DFT results

| formula | space group | system | theory | remark | result |
|---|---|---|---|---|---|
| NiRu3Y4 | I4/mmm, No. 139 | - | PET-OMat-S (machine-learned potential) | - | K0 102 GPa |
| MgLa2Zn4Si3 | P-4m2 | Ni substituting for Zn (site 3 of 3), 12.5% Ni | DFT-r2SCAN | - | lattice constant a 4.235 angstrom; c 10.52 angstrom; mean dopant-site bond length (CN = 5) 2.412 angstrom; ΔV_atom/V_atom -1.881 % |
| Zn3Cd3SSe5 | P3m1, No. 156 | gallium at the cadmium position (site 3 of 3), site fraction 1/9 | DFT-HSE06 | doubtful: it includes the strain energy of another functional's geometry | substitution energy E_sub 1.24 eV |
| Ir2HfMg | Fm-3m, No. 225 | - | DFT-PBEsol | - | E_form -0.81 eV per atom |
| Ba2N2At | P-1, No. 2 | lanthanum at the barium position, site fraction 1/12 | DFT-PBEsol | - | substitution energy E_sub -0.62 eV |
| AuAg14Bi | Amm2 | neutral Ag vacancy (site 3 of 7), 32-atom cell | HSE03 | - | average DOS within approximately ±0.4 eV of the Fermi level 0.266 states/eV per atom |
| Ti4CuAg11 | Pm-3m | - | DFT-r2SCAN | - | crystallographic density Dx 9.009 g/cm3; mean nearest-neighbour distance 2.750 angstrom; lattice constant a 6.429 angstrom; mean Cu–neighbor distance (8 nearest neighbors) 2.716 angstrom; mean Ag–neighbor distance (8 nearest neighbors) 2.791 angstrom |
| K2O6IBr | R3m, No. 160 | - | DFT (LDA) | - | average volume per atom 15.8 Å^3/atom |
| Ga2IrZr5 | I4/mmm, No. 139 | - | mBEEF | doubtful: it includes the strain energy of another functional's geometry | E_form -0.49 eV per atom |
| (001)-oriented PtU surface | Cmcm, No. 63 | slab thickness = 9.9 Å | BEEF-vdW | - | work function φ 3.87 eV |
| TiMoCu | P4/nmm | Ta substituting for Ti, 1 in 8 | optB88-vdW | doubtful: it includes the strain energy of another functional's geometry | substitution energy E_sub 0.51 eV |
| Ga5InN2As4 | Pm, No. 6 | bismuth at the arsenic position (site 3 of 4), site fraction 1/8 | SevenNet-0 (machine-learned potential) | - | substitution energy E_sub 1.01 eV |
| HfWO4 | I41md | (110) surface, 9.6 Å film | DFT-HSE06 | - | theoretical direct band gap 0.326 eV |
| NbTi3C2N2 | Cmmm, No. 65 | neutral vacant titanium site (next to 2 C and 4 N), 32-site supercell | DFT-PBEsol | - | average DOS within approximately ±0.4 eV of the Fermi level 0.293 states/eV per atom |
| Sn2CdO2Br2 | C2/m, No. 12 | atomically thin sheet, 1 monolayer | r2SCAN+rVV10 | - | E_form -1.26 eV per atom |
| Ag2CO3 | P21/m | Ge substituting for C, 1 in 6 | DFT-HSE06 | doubtful: it includes the strain energy of another functional's geometry | substitution energy E_sub 0.24 eV |
| PtNi3La2Ge4 | C222, No. 21 | silicon at the germanium position (site 1 of 3), site fraction 1/12 | DFT-r2SCAN | - | average DOS within approximately ±0.4 eV of the Fermi level 0.573 states/eV per atom |
| CoRu5W2 | Amm2, No. 38 | molybdenum at the tungsten position (site 1 of 2), site fraction 1/8 | DFT-HSE06 | - | average DOS within approximately ±0.4 eV of the Fermi level 0.612 states/eV per atom |
| IrCuCl6 | C2/m, No. 12 | - | DFT-PBEsol | - | average DOS within approximately ±0.4 eV of the Fermi level 0.831 states/eV per atom; maximum local spin moment 0.000 μB |
| (101)-oriented Cs2GeCl4Br2 surface | I4/mmm, No. 139 | slab thickness = 11.9 Å | PET-OMAD-S (machine-learned potential) | - | surface energy σ 0.06 J m-2 |
| Co2Cu5 | R-3m | (11-20) surface, 5.0 Å film | MACE-MPA-0 (machine-learned potential) | - | surface energy σ 1.77 J m-2 |
| (001)-oriented HgK2Te2 surface | C2/m, No. 12 | slab thickness = 8.4 Å | HISS | - | valence band maximum below the vacuum level 4.76 eV |
| Mo3WSe4Te4 | Pmm2, No. 25 | tantalum at the molybdenum position (site 3 of 3), site fraction 1/6 | r2SCAN+rVV10 | - | substitution energy E_sub -0.19 eV |
| (010)-oriented Al3Ni7 surface | C2/m, No. 12 | slab thickness = 7.3 Å | optPBE-vdW | - | work function φ 4.81 eV |
| WO2Cl2 | Cc | sheet, 1 layer | DFT-r2SCAN | doubtful | direction-averaged hole mass mh (harmonic mean) 1.588 m_e |
| ordered La4Si0.5Ge2.5 | I-4, No. 82 | gallium at the germanium position (site 2 of 2), site fraction 1/10 | DFT-HSE06 | - | average DOS within approximately ±0.4 eV of the Fermi level 0.368 states/eV per atom |
| Ga2InAg8 | Cm, No. 8 | - | DFT-r2SCAN | - | mean In–neighbor distance (12 nearest neighbors) 2.951 angstrom; mean Ga–neighbor distance (12 nearest neighbors) 2.899 angstrom |
| (010)-oriented SnCoHf2 surface | P2_1/m, No. 11 | slab thickness = 3.6 Å | DFT-PBEsol | - | work function φ 3.93 eV |
| Ta2MnCo | P4/mmm | neutral Mn vacancy, 32-atom cell, from the pure elements | PET-OMat-S (machine-learned potential) | - | energy of formation 1.87 eV |
| CdAg2GeS4 | Pna2_1, No. 33 | - | PET-MAD-S 1.6 (machine-learned potential) | - | E_form -0.47 eV per atom |
| Ga2TaTi3C2 | P3m1, No. 156 | - | DFT-PBEsol | - | average volume per atom 13.5 Å^3/atom |
| Nb5Se4 | I4/m, No. 87 | lutetium at the niobium position (12-fold site), site fraction 1/15 | DFT-r2SCAN | - | substitution energy E_sub 0.23 eV |